Simulation summary

Formula & System & Theory & Remark & Final-state energy with products adsorbed, relative to reactants at infinite separation [eV] & Energy of the separated products relative to the separated reactants [eV] & Desorption energy of the gaseous by-product [eV] \\
\hline
a-SiO2 (4.1 OH/nm²) bearing O-Mo(PhEt)(PhEt·H)* formed by O-H* + Mo(PhEt)2 → O-Mo(PhEt)(PhEt·H)* & reaction Mo(PhEt)(PhEt·H)* + H2 → MoH(PhEt)(PhEt·H)* + H* (with that H on an atom that held the fragment, and then MoC16H22 leaves to the gas), surface cell area 1.45 nm² & rev-vdW-DF2//r2SCAN+rVV10 & not checked against measurements; one patch of a glass that a learned potential made; the precursor's own reaction is doubtful; the slab has a lower form & -0.08 & 1.19 & 1.27 \\